DFT results

* hydroxylated β-Ga2O3(010), with 5.8 terminal OH and 5.8 bridging OH per nm², O atom (in CHO2; bonded to C; accepting an H bond from O) of reacted HCOOH (split into CHO2 (on Ga) and H (on O)), coverage 0.73 per nm²: PBEsol ΔSCF on r2SCAN+rVV10 geometries (remark: not checked against measurements; other products may be lower) core-level O 1s binding-energy shift (relative to O bonded to C in gaseous HCOOH) -1.80 eV
* cleavage of ZrI3* into ZrI2* + I* on a D0₂₃ ZrAl3(110) slab terminated by Al: harmonic transition-state theory on RPBE//rev-vdW-DF2 log10 of the forward rate constant in s⁻¹ (200 °C) 9.7, log10 of the forward rate constant in s⁻¹ (300 °C) 10.1, log10 of the forward rate constant in s⁻¹ (400 °C) 10.4, log10 of the backward rate constant in s⁻¹ (300 °C, per site at unit coverages) 6.3